Simulation summary

Crystal, Space group, Functional, Result
Ir5 Ni2 Y2, No. 166, DFT-r2SCAN, number of 4d electrons per yttrium atom in filled states 2.1; E_F-referenced center of mass of the occupied Y 4d partial DOS -2.95 eV; number of 3d electrons per nickel atom in filled states 8.8; E_F-referenced center of mass of the occupied Ni 3d partial DOS -1.96 eV; number of 5d electrons per iridium atom in filled states 8.0; E_F-referenced center of mass of the occupied Ir 5d partial DOS -3.25 eV
Cr1 Pt1 Rh1, No. 12, DFT-r2SCAN, logarithmic derivative of the magnetic moment with respect to volume 1.60; bulk modulus B 220 GPa
NaCa2Al4(CO3)4(OH)8Cl, No. 129, r²SCAN+rVV10, mean atoms-in-molecules (AIM) basin volume for Na 9.4 Å^3; mean atoms-in-molecules (AIM) basin volume for Ca 12.0 Å^3; mean atoms-in-molecules (AIM) basin volume for Al 3.2 Å^3; mean atoms-in-molecules (AIM) basin volume for H 1.9 Å^3; mean atoms-in-molecules (AIM) basin volume for C 3.2 Å^3; mean atoms-in-molecules (AIM) basin volume for O 14.5 Å^3
Ag2 In3 Y3, No. 189, DFT-r2SCAN, real part of the dielectric constant at a wavelength of 633 nm -6.4; ε_2 at 633 nm 14
O10 Sn1 Ti4, No. 2, DFT-r2SCAN, stiffness coefficient c45 0.6 GPa; stiffness coefficient c46 5.0 GPa; stiffness coefficient c56 17.4 GPa
Ca1 In5 Pd1, No. 123, DFT-r2SCAN, stiffness coefficient c11 105 GPa; stiffness coefficient c12 28.5 GPa; stiffness coefficient c13 39.1 GPa; stiffness coefficient c33 91.7 GPa; stiffness coefficient c44 23.1 GPa; stiffness coefficient c66 25.2 GPa
Ba2Pd2Si, Fdd2, DFT-r2SCAN, bulk modulus B 48 GPa
Ag2 Ge1 Hg1 Se3 Te1, No. 8, r²SCAN+rVV10, E_F-referenced center of mass of the occupied Se 4p partial DOS -3.19 eV
S1 Sn3, No. 25, r²SCAN+rVV10, interband ε_2 at 0.5 eV 35; interband ε_2 at 0.75 eV 48; interband ε_2 at 1 eV 23; interband ε_2 at 1.25 eV 20; interband ε_2 at 1.5 eV 21; interband ε_2 at 2 eV 19
CaInGa2, P4/mmm, DFT-r2SCAN, real part of the dielectric constant at a wavelength of 633 nm -28; ε_2 at 633 nm 17
Cr3 Na4 Np1 S8, No. 166, DFT-r2SCAN, zz component of the Cr electric-field-gradient tensor in its principal axis system -1.16 ×10²¹ V/m²; asymmetry parameter of the electric field gradient at Cr 0.63; unsigned quadrupole coupling constant (QCC) of Cr 4.22 MHz; highest NQR transition frequency for Cr 2.25 MHz
Mo1 O5 S1, No. 2, r²SCAN+U, average electron effective mass 1.20 m_0
Al1 Ru2 Zr1, No. 225, DFT-r2SCAN, bulk modulus B 203 GPa
Mg5 Na2 O16 P4, No. 2, DFT-r2SCAN, bulk modulus B 87 GPa
CaFe2O4-type BaHo2O4, -, DFT-r2SCAN, stiffness coefficient c44 65.7 GPa; stiffness coefficient c55 64.4 GPa; stiffness coefficient c66 59.8 GPa
Cu1 O6 Sc1 Te1, No. 102, DFT-r2SCAN, dE_g/dP 23.2 meV/GPa; calculated bandgap volume deformation potential α_V -4.18 eV; calculated volume deformation potential of the minimum direct band gap -4.12 eV; logarithmic derivative of the magnetic moment with respect to volume -0.06; bulk modulus B 180 GPa